crystal & space group & system & theory & remark & surface energy [J/m2] & lab value \\
\hline
Pd₈AuSn₂ & Immm, no. 71 & (010) slab, slab thickness = 10.8 Å & r2SCAN meta-GGA & - & 1.49 & - \\
rock-salt YS & Fm3̄m, no. 225 & (001) slab, slab thickness = 13.6 Å & GGA-PBEsol & - & 0.68 & - \\
Ni3GeSi2 & P21/m & (001) surface, 7.9 Å film & r²SCAN+rVV10 & - & 2.12 & - \\
LiBa2CuP2 & P-6m2 & (11-20) surface, 8.6 Å film & r²SCAN+D3(BJ) & - & 0.88 & - \\
CaPb & P4/mmm, no. 123 & (110) slab, slab thickness = 20.1 Å & HSE06 hybrid DFT & doubtful: it includes the strain energy of another functional's geometry & 0.49 & - \\
MgCd₂ZnS₄ & R3m, no. 160 & (112̄0) slab, slab thickness = 4.0 Å & r2SCAN meta-GGA & - & 0.41 & - \\
alpha-CaF₂ & - & (311) slab, slab thickness = 6.5 Å & SevenNet-0+D3(BJ) (machine-learned potential) & - & 1.04 & CaF2 (fluorite, Fm-3m): surface energy = 0.45 J/m² (controlled cleavage) \\
Sr₄CaO₅ & I4/m, no. 87 & (001) slab, slab thickness = 7.6 Å & DFT-LDA & doubtful: it includes the strain energy of another functional's geometry & 0.72 & - \\
ScTiP & P4/nmm, no. 129 & (100) slab, slab thickness = 13.0 Å & r2SCAN meta-GGA & - & 1.86 & - \\
Rh2Ni & P-3m1 & (10-10) surface, 9.1 Å film & r2SCAN meta-GGA & doubtful: it includes the strain energy of another functional's geometry & 2.38 & - \\
SrMgAgSn₂ & I4̄m2, no. 119 & (100) slab, slab thickness = 6.9 Å & r2SCAN meta-GGA & - & 0.85 & - \\
La₃Ni₃Ge₂ & Cmcm, no. 63 & (010) slab, slab thickness = 10.3 Å & GGA-PBEsol & - & 0.86 & - \\
ZrTaAlC & P63mc & (10-10) surface, 8.2 Å film & HSE06 hybrid DFT & doubtful: it includes the strain energy of another functional's geometry & 2.78 & - \\
Au₅Cu & P4/mmm, no. 123 & (110) slab, slab thickness = 6.1 Å & AM05 & - & 1.46 & - \\
NaAgCdSe2 & P3m1 & (11-20) surface, 8.7 Å film & vdW-DF-cx & doubtful: it includes the strain energy of another functional's geometry & 0.52 & - \\
AgInTe₂ & Pna2₁, no. 33 & (010) slab, slab thickness = 4.5 Å & r²SCAN+D3(BJ)-ATM & - & 0.34 & - \\
Nb₂ZnAl₃ & P6₃/mmc, no. 194 & (101̄0) slab, slab thickness = 4.4 Å & r²SCAN+SOC & - & 2.05 & - \\
TaMnPt₂ & I4/mmm, no. 139 & (100) slab, slab thickness = 7.7 Å & HSE06 hybrid DFT & doubtful: it includes the strain energy of another functional's geometry & 2.18 & - \\
CsZnAs & P6̄m2, no. 187 & (112̄0) slab, slab thickness = 6.3 Å & r2SCAN meta-GGA & - & 0.35 & - \\
K₂NaI₃ & Immm, no. 71 & (100) slab, slab thickness = 4.8 Å & SCAN+rVV10 & doubtful: it includes the strain energy of another functional's geometry & 0.21 & - \\
Pt₂Cu & P6₃/mmc, no. 194 & (0001) slab, slab thickness = 19.7 Å & PBEsol+SOC & doubtful: it includes the strain energy of another functional's geometry & 1.33 & - \\
TiRuRhZn & P4mm, no. 99 & (110) slab, slab thickness = 8.6 Å & TM & doubtful: it includes the strain energy of another functional's geometry & 2.56 & - \\
Pb3Sn2Se5 & Immm & (001) surface, 10.7 Å film & r2SCAN meta-GGA & - & 0.45 & - \\
NaIrS₂ & P3̄m1, no. 164 & (112̄0) slab, slab thickness = 5.4 Å & GGA-PBEsol & - & 1.21 & - \\